{"compound": "Y3BiCl12", "space_group": "Im-3m", "method": "DFT (LDA)", "remark": "doubtful", "direction-averaged hole mass m_h (harmonic mean) [m0]": 1.709}
{"compound": "(010)-oriented ordered PtGe0.5Si0.5 surface", "space_group": "P2_1/m", "system": "7.3 Å film", "method": "DFT-PBEsol", "WF [eV]": 4.81}
{"compound": "PtSeTe", "space_group": "P3m1", "system": "(11-20) surface, 5.9 Å film", "method": "DFT-r2SCAN", "WF [eV]": 5.17}
{"compound": "ordered Ga0.5Al0.5N", "space_group": "P3m1", "system": "Ge_Al center (site 2 of 2), under +1.6% of biaxial strain in the (0001) plane, 1 in 8", "method": "DFT-PBEsol", "lattice constant a [Å]": 3.197, "c-axis length [Å]": 10.18, "average distance from the dopant site to its 4 nearest neighbors [Å]": 1.970, "relative change in mean atomic volume [%]": 0.794}
{"compound": "Ga4B2P5Sb", "space_group": "P3m1", "system": "neutral V_Ga center (site 1 of 4), 36-atom cell", "method": "DFT-PBE", "average outward breathing displacement of the defect's nearest neighbours [Å]": -0.334, "maximum atomic displacement in the host lattice [Å]": 0.350}
{"compound": "NiSi", "space_group": "Pmmn", "system": "Al_Si center, 12.5% Al", "method": "DFT-PBE", "DOS within ~0.4 eV of E_F [states/eV per atom]": 0.220}
{"compound": "GaAl2Mn6MgAs3", "space_group": "P-6m2", "method": "DFT-PBE", "E_f [eV per atom]": -0.19}
{"compound": "SnZnSe2", "space_group": "Pm", "system": "Al_Sn center, 1 in 8", "method": "DFT-PBEsol", "calculated widest gap in the density of states around E_F [eV]": 0.383, "calculated energy gap between occupied and unoccupied states [eV]": 0.000}
{"compound": "YRu2Si2", "space_group": "I4/mmm", "method": "DFT-PBE", "DOS within ~0.2 eV of E_F [states/eV per atom]": 0.505}
{"compound": "Ga2AsBi", "space_group": "R3m", "system": "Sn_As center, 1 in 13", "method": "MACE-MPA-0 (machine-learned potential)", "substitution energy [eV]": 0.50}
{"compound": "AlN", "system": "atomically thin sheet", "method": "RPBE", "IP [eV]": 5.19}
{"compound": "(010)-oriented SnZn2O4 surface", "space_group": "Pbam", "system": "4.9 Å film", "method": "DFT-PBE", "IP [eV]": 6.13, "experiment": "SnZn2O4 (Fd-3m): ionisation energy 7.94 eV"}